Relaxed structures from a DFT study of Zn substituting for Ir at the Σ3 (112)[1-10] symmetric tilt grain boundary in CsCl-type IrAl

They can include metastable forms and reference structures, such as a clean host or a free molecule. Learned potentials proposed many of the starting structures, and made any amorphous part.

A periodic cell (Al80Ir79Zn), relaxed in r2SCAN with the first 24 atoms held:
160
Lattice="8.4672 5.1851 0 -8.4672 5.1851 0 0 0 24.7844" pbc="T T T"
Ir -2.117 1.778 0
Ir 2.117 1.778 0
Al -6.35 4.373 0
Al -2.117 4.373 0
Al 2.117 4.373 0
Al 6.35 4.373 0
Ir -2.117 6.963 0
Ir 2.117 6.963 0
Al 0 0.901 1.334
Al -4.234 6.087 1.334
Al 0 6.087 1.334
Al 4.234 6.087 1.334
Ir -4.233 3.48 1.367
Ir 0 3.48 1.367
Ir 4.233 3.48 1.367
Ir 0 8.665 1.367
Al 0 0.901 23.45
Ir -4.233 3.48 23.418
Ir 0 3.48 23.418
Ir 4.233 3.48 23.418
Al -4.234 6.087 23.45
Al 0 6.087 23.45
Al 4.234 6.087 23.45
Ir 0 8.665 23.418
Al -2.116 2.598 2.494
Al 2.117 2.598 2.495
Ir -6.351 5.198 2.525
Ir -2.117 5.199 2.525
Ir 2.116 5.198 2.526
Ir 6.35 5.198 2.526
Al -2.117 7.783 2.495
Al 2.117 7.784 2.494
Al -4.234 4.326 3.745
Al 0 4.326 3.747
Al 4.233 4.325 3.747
Al 0 9.511 3.747
Ir 0.001 1.73 3.779
Ir -4.234 6.916 3.78
Ir -0.001 6.915 3.779
Ir 4.233 6.914 3.777
Ir -2.116 3.452 4.979
Ir 2.118 3.453 4.984
Al -6.35 6.042 4.97
Al -2.118 6.042 4.97
Al 2.117 6.042 4.968
Al 6.351 6.042 4.968
Ir -2.118 8.637 4.984
Ir 2.115 8.637 4.979
Al 0.004 2.581 6.198
Ir -4.233 5.171 6.192
Ir 0 5.176 6.198
Ir 4.234 5.169 6.202
Al -4.233 7.769 6.21
Al -0.003 7.766 6.198
Al 4.234 7.764 6.193
Ir 0.001 10.361 6.198
Ir -2.115 1.711 7.415
Ir 2.126 1.71 7.424
Al -6.352 4.309 7.432
Al -2.114 4.309 7.431
Al 2.122 4.307 7.434
Al 6.346 4.307 7.434
Ir -2.123 6.895 7.423
Ir 2.118 6.896 7.415
Ir -4.232 3.433 8.606
Ir 0.001 3.435 8.609
Al -4.232 6.022 8.641
Al -0.006 6.02 8.65
Al 4.235 6.022 8.644
Ir 0.002 8.62 8.609
Al 0.009 0.835 8.65
Ir 4.235 3.417 8.676
Al -2.111 2.576 9.896
Al 2.102 2.583 9.904
Ir -6.309 5.178 9.889
Ir -2.155 5.18 9.889
Ir 2.114 5.161 9.869
Ir 6.357 5.162 9.869
Al -2.1 7.769 9.904
Al 2.113 7.76 9.896
Ir 0.003 1.7 11.018
Al -4.234 4.196 11.04
Ir -0.001 6.885 11.017
Ir 4.235 6.862 11.021
Al -0.015 4.283 11.052
Al 4.234 4.295 11.072
Zn -4.231 6.823 11.12
Al 0.014 9.468 11.052
Ir -2.129 3.407 12.391
Ir 2.058 3.435 12.387
Al -6.406 5.999 12.417
Al -2.057 6 12.417
Al 2.111 6.004 12.397
Al 6.36 6.005 12.397
Ir -2.073 8.622 12.386
Ir 2.114 8.591 12.39
Al -4.235 4.3 13.706
Al -0.004 4.306 13.727
Al 4.234 4.274 13.72
Ir -4.233 6.872 13.689
Al 0.002 9.491 13.726
Ir -0.009 1.731 13.771
Ir 0.012 6.916 13.77
Ir 4.236 6.896 13.761
Al -2.125 2.597 14.89
Al 2.129 2.599 14.865
Ir -6.349 5.185 14.913
Ir -2.116 5.185 14.913
Ir 2.12 5.181 14.919
Ir 6.35 5.181 14.921
Al -2.127 7.784 14.865
Al 2.128 7.781 14.889
Al -0.002 0.867 16.139
Al -4.232 6.058 16.117
Al 0.005 6.052 16.139
Al 4.235 6.053 16.138
Ir -4.232 3.468 16.166
Ir -0.001 3.463 16.17
Ir 4.235 3.459 16.156
Ir 0.003 8.648 16.169
Ir -2.117 1.737 17.373
Ir 2.119 1.736 17.362
Al -6.35 4.332 17.358
Al -2.115 4.332 17.358
Al 2.118 4.331 17.355
Al 6.351 4.331 17.355
Ir -2.117 6.921 17.362
Ir 2.119 6.922 17.372
Ir 0 0.009 18.587
Al -4.233 2.604 18.587
Al 0.001 2.602 18.587
Al 4.234 2.602 18.582
Ir -4.233 5.197 18.583
Ir 0.001 5.195 18.587
Ir 4.234 5.193 18.587
Al 0 7.787 18.586
Ir -2.117 3.471 19.807
Ir 2.117 3.469 19.804
Al -6.35 6.058 19.814
Al -2.117 6.059 19.814
Al 2.118 6.058 19.817
Al 6.35 6.058 19.818
Ir -2.118 8.654 19.804
Ir 2.118 8.655 19.806
Ir 0 1.74 21.006
Al -4.234 4.338 21.037
Al 0 4.336 21.039
Al 4.233 4.337 21.038
Ir -4.234 6.926 21.005
Ir 0 6.926 21.006
Ir 4.234 6.927 21.007
Al 0 9.521 21.038
Al -2.116 2.605 22.29
Al 2.117 2.604 22.29
Ir -6.35 5.205 22.26
Ir -2.117 5.205 22.26
Ir 2.117 5.205 22.26
Ir 6.35 5.204 22.26
Al -2.117 7.79 22.289
Al 2.117 7.79 22.29

A periodic cell (Al80Ir79Zn), relaxed in r2SCAN with the first 24 atoms held:
160
Lattice="8.4672 5.1851 0 -8.4672 5.1851 0 0 0 24.7844" pbc="T T T"
Ir -2.117 1.778 0
Ir 2.117 1.778 0
Al -6.35 4.373 0
Al -2.117 4.373 0
Al 2.117 4.373 0
Al 6.35 4.373 0
Ir -2.117 6.963 0
Ir 2.117 6.963 0
Al 0 0.901 1.334
Al -4.234 6.087 1.334
Al 0 6.087 1.334
Al 4.234 6.087 1.334
Ir -4.233 3.48 1.367
Ir 0 3.48 1.367
Ir 4.233 3.48 1.367
Ir 0 8.665 1.367
Al 0 0.901 23.45
Ir -4.233 3.48 23.418
Ir 0 3.48 23.418
Ir 4.233 3.48 23.418
Al -4.234 6.087 23.45
Al 0 6.087 23.45
Al 4.234 6.087 23.45
Ir 0 8.665 23.418
Al -2.117 2.604 2.493
Al 2.117 2.601 2.494
Ir -6.352 5.2 2.524
Ir -2.117 5.208 2.514
Ir 2.118 5.2 2.523
Ir 6.35 5.202 2.523
Al -2.117 7.788 2.496
Al 2.117 7.785 2.494
Al -4.233 4.334 3.743
Al -0.001 4.334 3.743
Al 4.234 4.33 3.748
Al -0.002 9.514 3.748
Ir -0.001 1.735 3.776
Ir -4.237 6.92 3.778
Ir 0.002 6.92 3.778
Ir 4.234 6.92 3.776
Ir -2.117 3.474 4.96
Ir 2.114 3.458 4.977
Al -6.355 6.046 4.968
Al 2.121 6.046 4.968
Al -2.117 6.053 4.964
Al 6.35 6.054 4.968
Ir -2.117 8.643 4.976
Ir 2.118 8.643 4.977
Al -4.225 2.591 6.193
Al -0.009 2.591 6.193
Al 4.231 2.59 6.203
Ir -4.235 5.184 6.196
Ir 0.001 5.184 6.196
Ir 4.239 5.176 6.195
Al 0.003 7.774 6.202
Ir -0.005 10.361 6.194
Ir -2.117 1.724 7.411
Ir 2.106 1.714 7.409
Al -6.354 4.31 7.427
Al -2.117 4.321 7.418
Al 2.122 4.311 7.428
Al 6.35 4.326 7.44
Ir -2.116 6.911 7.413
Ir 2.128 6.899 7.41
Al -0.003 0.853 8.638
Ir -4.234 3.451 8.616
Ir 0.001 3.45 8.616
Ir 4.245 3.452 8.628
Al -4.241 6.04 8.644
Al 0.009 6.04 8.644
Al 4.237 6.038 8.639
Ir -0.01 8.639 8.627
Al -2.117 2.617 9.885
Al 2.11 2.579 9.901
Ir -6.356 5.166 9.869
Ir -2.116 5.178 9.866
Ir 2.124 5.167 9.87
Zn 6.349 5.227 9.941
Al -2.117 7.767 9.897
Al 2.123 7.765 9.902
Ir -0.028 1.695 11.019
Ir -4.237 6.89 11.023
Ir 0.004 6.89 11.023
Ir 4.261 6.881 11.019
Al -4.239 4.286 11.061
Al 0.003 4.286 11.061
Al 4.219 4.277 11.077
Al 0.012 9.462 11.078
Ir -2.124 3.413 12.398
Ir 2.127 3.412 12.403
Al -6.349 6.002 12.393
Al -2.117 5.999 12.392
Al 2.116 6.003 12.394
Ir -2.122 8.606 12.405
Ir 2.094 8.597 12.404
Al 6.352 5.999 12.45
Al -4.24 4.283 13.725
Al 0.005 4.284 13.726
Al 4.239 4.281 13.731
Al -0.007 9.466 13.731
Ir 0.004 1.705 13.758
Ir -4.228 6.887 13.764
Ir -0.005 6.888 13.764
Ir 4.231 6.888 13.758
Al -2.116 2.584 14.887
Al 2.121 2.581 14.888
Ir -6.354 5.167 14.921
Ir -2.116 5.162 14.917
Ir 2.121 5.168 14.922
Ir 6.351 5.168 14.93
Al -2.117 7.762 14.896
Al 2.115 7.766 14.888
Al 0.004 0.852 16.142
Al -4.234 6.035 16.138
Al 0.002 6.035 16.139
Al 4.232 6.037 16.142
Ir -4.234 3.447 16.17
Ir 0.002 3.447 16.17
Ir 4.237 3.447 16.175
Ir -0.002 8.631 16.175
Ir -2.116 1.722 17.372
Ir 2.118 1.723 17.373
Al -6.351 4.319 17.36
Al -2.116 4.317 17.359
Al 2.118 4.319 17.36
Al 6.351 4.315 17.367
Ir -2.116 6.903 17.373
Ir 2.117 6.909 17.373
Al 0.001 2.591 18.59
Ir -4.234 5.183 18.59
Ir 0.001 5.183 18.59
Ir 4.234 5.183 18.591
Al -4.233 7.775 18.591
Al 0 7.775 18.591
Al 4.234 7.776 18.59
Ir 0 10.369 18.591
Ir -2.117 3.459 19.807
Ir 2.117 3.46 19.808
Al -6.35 6.049 19.82
Al -2.117 6.048 19.82
Al 2.117 6.048 19.82
Al 6.35 6.049 19.82
Ir -2.117 8.644 19.809
Ir 2.116 8.645 19.809
Ir 0 1.734 21.008
Al -4.234 4.33 21.04
Al 0 4.33 21.04
Al 4.233 4.33 21.04
Ir -4.234 6.919 21.008
Ir 0 6.919 21.008
Ir 4.233 6.919 21.008
Al 0 9.515 21.041
Al -2.117 2.601 22.291
Al 2.117 2.601 22.292
Ir -6.35 5.201 22.262
Ir -2.117 5.2 22.261
Ir 2.117 5.201 22.262
Ir 6.35 5.201 22.261
Al -2.117 7.785 22.292
Al 2.117 7.786 22.292

A periodic cell (Al80Ir79Zn), relaxed in r2SCAN with the first 24 atoms held:
160
Lattice="8.4672 5.1851 0 -8.4672 5.1851 0 0 0 24.7844" pbc="T T T"
Ir -2.117 1.778 0
Ir 2.117 1.778 0
Al -6.35 4.373 0
Al -2.117 4.373 0
Al 2.117 4.373 0
Al 6.35 4.373 0
Ir -2.117 6.963 0
Ir 2.117 6.963 0
Al 0 0.901 1.334
Al -4.234 6.087 1.334
Al 0 6.087 1.334
Al 4.234 6.087 1.334
Ir -4.233 3.48 1.367
Ir 0 3.48 1.367
Ir 4.233 3.48 1.367
Ir 0 8.665 1.367
Al 0 0.901 23.45
Ir -4.233 3.48 23.418
Ir 0 3.48 23.418
Ir 4.233 3.48 23.418
Al -4.234 6.087 23.45
Al 0 6.087 23.45
Al 4.234 6.087 23.45
Ir 0 8.665 23.418
Al -2.116 2.602 2.491
Al 2.116 2.602 2.491
Ir -6.351 5.201 2.521
Ir -2.117 5.204 2.516
Ir 2.117 5.202 2.521
Ir 6.35 5.203 2.52
Al -2.117 7.787 2.49
Al 2.117 7.786 2.491
Al -4.234 4.332 3.741
Al 0 4.332 3.741
Al 4.233 4.333 3.742
Al -0.001 9.518 3.742
Ir 0.001 1.735 3.774
Ir -4.235 6.92 3.772
Ir 0.001 6.92 3.773
Ir 4.233 6.921 3.774
Ir -2.117 3.464 4.965
Ir 2.117 3.461 4.972
Al -6.351 6.05 4.963
Al -2.117 6.046 4.953
Al 2.117 6.05 4.963
Al 6.351 6.051 4.959
Ir -2.117 8.646 4.968
Ir 2.116 8.646 4.972
Ir 0 0 6.189
Al -4.234 2.592 6.191
Al 0.001 2.593 6.191
Ir -4.235 5.181 6.188
Ir 0.002 5.181 6.189
Ir 4.235 5.185 6.189
Al -4.235 7.776 6.186
Al 0.001 7.775 6.186
Ir -2.116 1.727 7.399
Ir 2.119 1.724 7.41
Al -6.35 4.318 7.421
Al -2.116 4.313 7.417
Al 2.117 4.318 7.421
Al 6.351 4.327 7.418
Ir -2.117 6.898 7.388
Ir 2.116 6.908 7.41
Al -0.008 0.852 8.64
Ir -4.232 3.443 8.611
Ir 0.001 3.444 8.611
Ir 4.243 3.451 8.592
Al -4.232 6.033 8.638
Al 0 6.034 8.638
Al 4.243 6.037 8.641
Ir -0.008 8.635 8.592
Al -2.117 7.758 9.833
Al -2.116 2.567 9.892
Al 2.124 2.571 9.901
Ir 6.352 5.141 9.907
Ir -6.345 5.162 9.855
Ir -2.115 5.15 9.856
Ir 2.112 5.163 9.857
Al 2.111 7.756 9.902
Ir 0.006 1.692 11.022
Al 4.18 4.287 11.01
Ir -4.183 6.92 10.985
Ir -0.052 6.921 10.988
Ir 4.229 6.875 11.021
Al 0.052 9.475 11.01
Al -4.24 4.284 11.054
Al 0.003 4.285 11.054
Ir -2.123 3.389 12.393
Ir 2.11 3.441 12.392
Al -2.117 5.912 12.393
Al -6.286 6.028 12.393
Al 2.056 6.028 12.394
Al 6.352 6.009 12.394
Zn -2.121 8.435 12.393
Ir 2.105 8.626 12.393
Al -4.239 4.285 13.732
Al 0.004 4.286 13.733
Ir 0.008 1.692 13.764
Al 4.181 4.288 13.776
Ir -4.18 6.921 13.799
Ir -0.05 6.922 13.799
Ir 4.23 6.876 13.765
Al 0.053 9.476 13.777
Al -2.115 2.568 14.894
Al 2.125 2.573 14.884
Ir 6.352 5.142 14.88
Ir -6.343 5.164 14.93
Ir -2.114 5.152 14.93
Ir 2.113 5.164 14.929
Al 2.112 7.757 14.884
Al -2.116 7.76 14.953
Al -0.007 0.854 16.145
Al -4.231 6.035 16.148
Al 0.001 6.035 16.148
Al 4.244 6.038 16.145
Ir -4.232 3.445 16.174
Ir 0.001 3.445 16.175
Ir 4.244 3.452 16.194
Ir -0.007 8.636 16.194
Ir -2.115 1.727 17.387
Ir 2.12 1.724 17.375
Al -6.349 4.319 17.365
Al -2.115 4.314 17.368
Al 2.118 4.319 17.365
Al 6.352 4.327 17.368
Ir -2.115 6.898 17.397
Ir 2.117 6.909 17.375
Ir 0.001 0 18.596
Al -4.233 2.593 18.594
Al 0.002 2.593 18.594
Ir -4.234 5.182 18.597
Ir 0.003 5.181 18.597
Ir 4.235 5.186 18.596
Al -4.234 7.776 18.599
Al 0.002 7.776 18.599
Ir -2.116 3.464 19.82
Ir 2.118 3.461 19.813
Al -6.35 6.05 19.822
Al -2.116 6.047 19.831
Al 2.118 6.05 19.822
Al 6.351 6.051 19.826
Ir -2.117 8.646 19.817
Ir 2.117 8.646 19.813
Ir 0.001 1.735 21.011
Al -4.234 4.332 21.043
Al 0 4.331 21.044
Al 4.233 4.332 21.043
Ir -4.234 6.92 21.012
Ir 0.002 6.92 21.012
Ir 4.233 6.92 21.011
Al 0 9.517 21.043
Al -2.116 2.602 22.294
Al 2.116 2.601 22.294
Ir -6.35 5.201 22.264
Ir -2.117 5.204 22.268
Ir 2.117 5.202 22.264
Ir 6.35 5.202 22.265
Al -2.117 7.787 22.294
Al 2.117 7.786 22.294

A slab (Al80Ir79Zn), relaxed in r2SCAN with the first 24 atoms held:
160
Lattice="8.4672 5.1851 0 -8.4672 5.1851 0 0 0 36.31" pbc="T T F"
Al -0.002 0.932 17.431
Ir -4.236 3.514 17.407
Ir -0.002 3.514 17.407
Ir 4.231 3.514 17.407
Al -4.236 6.117 17.431
Al -0.002 6.117 17.431
Al 4.231 6.117 17.431
Ir -0.002 8.699 17.407
Ir -2.119 1.817 18.763
Ir 2.114 1.817 18.763
Al -6.353 4.407 18.77
Al -2.119 4.407 18.77
Al 2.114 4.407 18.77
Al 6.348 4.407 18.77
Ir -2.119 7.002 18.763
Ir 2.114 7.002 18.763
Al -0.002 0.924 20.101
Ir -4.236 3.503 20.126
Ir -0.002 3.503 20.126
Ir 4.231 3.503 20.126
Al -4.236 6.109 20.101
Al -0.002 6.109 20.101
Al 4.231 6.109 20.101
Ir -0.002 8.688 20.126
Zn 4.231 2.933 5.357
Al -6.387 5.964 6.49
Al -2.089 5.964 6.489
Al 2.14 5.954 6.471
Al 6.317 5.951 6.47
Ir -2.119 3.373 6.646
Ir 2.11 3.361 6.611
Ir -2.116 8.546 6.609
Ir 2.113 8.557 6.644
Al -4.237 4.286 7.494
Al -0.014 4.313 7.5
Al 0.006 9.497 7.498
Al 4.231 4.33 7.575
Ir -0.003 1.669 7.684
Ir -4.24 6.813 7.719
Ir 4.231 6.848 7.691
Ir -0.005 6.856 7.685
Al -2.123 2.575 8.92
Al 2.111 2.569 8.917
Al -2.122 7.755 8.915
Al 2.114 7.759 8.919
Ir -6.349 5.172 8.962
Ir -2.13 5.173 8.963
Ir 2.106 5.164 8.954
Ir 6.353 5.165 8.955
Al -0.004 0.876 10.07
Ir 4.228 3.467 10.149
Al -4.239 6.05 10.107
Al -0.005 6.06 10.07
Al 4.23 6.061 10.077
Ir -4.239 3.477 10.157
Ir -0.009 3.476 10.153
Ir -0.003 8.661 10.153
Al -6.355 4.332 11.349
Al -2.12 4.332 11.35
Al 2.112 4.333 11.345
Al 6.346 4.333 11.345
Ir -2.121 1.737 11.37
Ir 2.11 1.739 11.372
Ir -2.12 6.924 11.371
Ir 2.111 6.922 11.37
Ir -0.006 0.03 12.584
Al -4.237 2.619 12.553
Al -0.006 2.621 12.553
Al 4.229 2.619 12.556
Ir -4.239 5.214 12.595
Ir -0.004 5.215 12.584
Ir 4.229 5.213 12.585
Al -0.002 7.805 12.552
Ir -2.121 3.487 13.8
Ir 2.113 3.487 13.797
Al -6.356 6.077 13.803
Al -2.119 6.077 13.803
Al 2.113 6.077 13.802
Al 6.346 6.077 13.802
Ir -2.121 8.672 13.797
Ir 2.113 8.672 13.799
Ir -0.004 1.77 14.998
Al -4.237 4.362 15.022
Al -0.004 4.362 15.017
Al 4.23 4.362 15.018
Ir -4.237 6.955 15
Ir -0.003 6.955 14.998
Ir 4.23 6.954 14.999
Al -0.003 9.548 15.017
Ir -6.354 5.231 16.249
Ir -2.119 5.232 16.25
Ir 2.114 5.231 16.248
Ir 6.348 5.231 16.248
Al -2.12 2.633 16.273
Al 2.114 2.633 16.271
Al -2.119 7.818 16.272
Al 2.114 7.817 16.272
Al -2.119 2.625 21.268
Al 2.115 2.625 21.27
Ir -6.352 5.225 21.28
Ir -2.121 5.226 21.278
Ir 2.114 5.226 21.28
Ir 6.348 5.226 21.28
Al -2.12 7.81 21.269
Al 2.114 7.811 21.268
Ir -0.001 1.752 22.532
Al -0.002 4.347 22.511
Al -4.237 4.353 22.523
Al 4.23 4.35 22.513
Ir -4.237 6.941 22.535
Ir -0.006 6.937 22.532
Ir 4.23 6.941 22.528
Al -0.004 9.532 22.511
Ir -2.118 3.48 23.723
Ir 2.116 3.484 23.729
Al -6.348 6.065 23.747
Al -2.126 6.065 23.747
Al 2.113 6.068 23.747
Al 6.347 6.068 23.747
Ir -2.125 8.669 23.729
Ir 2.11 8.664 23.724
Ir -0.008 5.184 24.939
Ir 4.23 5.186 24.948
Ir 8.466 5.184 24.939
Al -4.237 2.601 24.957
Al 0.005 2.593 24.964
Al 4.229 2.601 24.982
Ir -4.238 5.191 24.954
Al -0.011 7.777 24.964
Ir -2.12 1.734 26.163
Ir 2.127 1.732 26.156
Al -6.349 4.324 26.226
Al -2.125 4.324 26.226
Al 2.124 4.324 26.237
Al 6.336 4.323 26.236
Ir -2.136 6.917 26.157
Ir 2.113 6.919 26.162
Ir -4.237 3.443 27.328
Ir 0.001 3.433 27.336
Ir -0.01 8.618 27.337
Al -0.01 0.838 27.368
Ir 4.23 3.392 27.424
Al 0.002 6.023 27.367
Al 4.229 6.043 27.394
Al -4.236 6.057 27.563
Ir -6.339 5.124 28.61
Ir -2.132 5.125 28.61
Ir 2.106 5.078 28.648
Ir 6.355 5.075 28.646
Al 2.136 2.511 28.736
Al -2.144 7.694 28.737
Al -2.101 2.559 28.797
Al 2.097 7.745 28.798
Ir 0.02 1.623 29.635
Ir -0.024 6.808 29.635
Al -4.235 4.313 29.721
Al 4.23 4.475 29.73
Ir 4.232 6.933 29.661
Al -0.015 4.212 29.814
Al 0.01 9.397 29.812

A slab (Al80Ir79Zn), relaxed in r2SCAN with the first 24 atoms held:
160
Lattice="8.4672 5.1851 0 -8.4672 5.1851 0 0 0 36.31" pbc="T T F"
Al -0.002 0.932 17.431
Ir -4.236 3.514 17.407
Ir -0.002 3.514 17.407
Ir 4.231 3.514 17.407
Al -4.236 6.117 17.431
Al -0.002 6.117 17.431
Al 4.231 6.117 17.431
Ir -0.002 8.699 17.407
Ir -2.119 1.817 18.763
Ir 2.114 1.817 18.763
Al -6.353 4.407 18.77
Al -2.119 4.407 18.77
Al 2.114 4.407 18.77
Al 6.348 4.407 18.77
Ir -2.119 7.002 18.763
Ir 2.114 7.002 18.763
Al -0.002 0.924 20.101
Ir -4.236 3.503 20.126
Ir -0.002 3.503 20.126
Ir 4.231 3.503 20.126
Al -4.236 6.109 20.101
Al -0.002 6.109 20.101
Al 4.231 6.109 20.101
Ir -0.002 8.688 20.126
Zn 4.229 7.675 5.621
Al -6.314 6.008 6.51
Al -2.161 6.004 6.508
Al 2.003 5.987 6.481
Al 6.454 5.986 6.483
Ir -2.125 3.36 6.612
Ir 2.117 8.545 6.612
Ir 2.15 3.446 6.668
Ir -2.156 8.629 6.669
Al 0.002 4.295 7.544
Al -0.011 9.481 7.547
Al -4.239 4.298 7.582
Al 4.23 4.311 7.633
Ir 0.022 1.681 7.696
Ir -4.237 6.85 7.706
Ir -0.032 6.863 7.696
Al -2.204 2.553 8.877
Al 2.115 2.585 8.935
Al 2.194 7.74 8.877
Al -2.125 7.771 8.935
Ir -6.366 5.164 8.952
Ir -2.111 5.164 8.952
Ir 2.117 5.2 8.964
Ir 6.339 5.2 8.965
Al 4.229 6.108 9.979
Al -0.005 0.871 10.082
Al -4.238 6.07 10.087
Al -0.004 6.056 10.082
Ir -4.238 3.475 10.155
Ir -0.029 3.458 10.157
Ir 4.228 3.5 10.167
Ir 0.019 8.643 10.156
Al -6.347 4.334 11.348
Al -2.128 4.333 11.348
Al 2.102 4.336 11.344
Al 6.357 4.336 11.345
Ir -2.132 1.734 11.37
Ir 2.112 1.741 11.372
Ir -2.122 6.925 11.371
Ir 2.124 6.921 11.37
Ir -0.001 0.027 12.584
Al -4.237 2.619 12.555
Al -0.012 2.615 12.551
Al 4.23 2.626 12.561
Ir -4.238 5.226 12.6
Ir -0.007 5.213 12.583
Ir 4.229 5.212 12.586
Al 0.004 7.801 12.551
Ir -2.121 3.486 13.797
Ir 2.107 3.487 13.8
Al -6.353 6.079 13.804
Al -2.121 6.08 13.804
Al 2.118 6.076 13.795
Al 6.342 6.075 13.795
Ir -2.115 8.671 13.798
Ir 2.114 8.672 13.797
Ir -0.006 1.768 14.998
Al -4.237 4.365 15.02
Al -0.003 4.362 15.017
Al 4.231 4.366 15.012
Ir -4.238 6.961 15.007
Ir -0.001 6.952 14.997
Ir 4.23 6.957 15
Al -0.004 9.546 15.017
Ir -6.355 5.23 16.249
Ir -2.119 5.23 16.247
Ir 2.114 5.232 16.248
Ir 6.347 5.231 16.247
Al -2.12 2.632 16.27
Al 2.113 2.634 16.27
Al -2.118 7.819 16.27
Al 2.115 7.817 16.27
Al -2.12 2.627 21.268
Al 2.115 2.627 21.269
Ir -6.353 5.228 21.278
Ir -2.119 5.228 21.278
Ir 2.114 5.228 21.278
Ir 6.348 5.228 21.278
Al -2.12 7.812 21.269
Al 2.114 7.812 21.269
Ir -0.004 1.754 22.534
Al -4.237 4.35 22.512
Al 4.23 4.35 22.512
Al -0.004 4.35 22.512
Ir -4.237 6.939 22.534
Ir -0.004 6.939 22.534
Ir 4.23 6.939 22.534
Al -0.004 9.535 22.512
Ir -2.121 3.487 23.723
Ir 2.112 3.487 23.723
Al -6.354 6.07 23.748
Al -2.12 6.07 23.748
Al 2.114 6.07 23.748
Al 6.347 6.07 23.748
Ir -2.121 8.672 23.723
Ir 2.112 8.672 23.723
Ir -0.004 0.002 24.945
Ir -4.238 5.187 24.945
Ir -0.004 5.187 24.945
Ir 4.229 5.187 24.945
Al -4.237 2.6 24.966
Al -0.003 2.6 24.966
Al 4.23 2.6 24.966
Al -0.003 7.785 24.966
Ir -2.121 1.741 26.158
Ir 2.112 1.742 26.157
Al -6.354 4.329 26.241
Al -2.12 4.329 26.241
Al 2.113 4.329 26.241
Al 6.347 4.329 26.241
Ir -2.121 6.926 26.158
Ir 2.113 6.926 26.158
Al -0.003 0.839 27.389
Ir -4.237 3.436 27.351
Ir -0.004 3.436 27.351
Ir 4.23 3.436 27.351
Al -4.236 6.024 27.389
Al -0.003 6.024 27.389
Al 4.231 6.024 27.389
Ir -0.004 8.621 27.351
Ir -6.35 5.107 28.64
Ir -2.117 5.107 28.64
Ir 2.117 5.107 28.64
Ir 6.351 5.107 28.64
Al -2.119 2.563 28.805
Al 2.114 2.563 28.804
Al -2.119 7.748 28.805
Al 2.114 7.748 28.805
Ir -0.001 1.634 29.661
Ir -4.234 6.819 29.661
Ir -0.001 6.819 29.661
Ir 4.233 6.819 29.661
Al -4.233 4.229 29.813
Al 0.001 4.229 29.813
Al 4.234 4.229 29.813
Al 0.001 9.415 29.813
